Ca6VO8 (Fm-3m); PBEsol+DMFT; calculated energy gap 0.7 eV